{"compound": "cubic TaNi5", "space_group": "F-43m, no. 216", "method": "HSEsol", "density of electronic states g(E) within roughly 0.2 eV on either side of the Fermi level [states/eV per atom]": 0.421}
{"compound": "Ru2ZnAl3", "space_group": "Cmmm", "method": "r²SCAN", "mass per unit volume [g/cm^3]": 7.125, "mean nearest-neighbour (NN) spacing [Å]": 2.560, "lattice parameter a [Å]": 4.172, "lattice constant b [Å]": 12.66, "cell length c [Å]": 3.075, "⟨d⟩ from the Zn site to its 14 NNs [Å]": 2.784}